First-principles data

Calculations on BeZn<sub>2</sub>F<sub>6</sub> (C222) with PBEsol (remark: doubtful: the cell and its end members may not have kept one structure) yield a ΔH<sub>mix</sub> relative to BeF<sub>2</sub> (P6222) and ZnF<sub>2</sub> (P6222) of 1.840 meV atom⁻¹.
With PBE+D3(BJ), we obtain for Be<sub>2</sub>ZnF<sub>6</sub> (C222) (remark: doubtful: it includes the strain energy of another functional's geometry) a ΔH<sub>mix</sub> relative to BeF<sub>2</sub> (P6222) and ZnF<sub>2</sub> (P6222) of -35.80 meV atom⁻¹.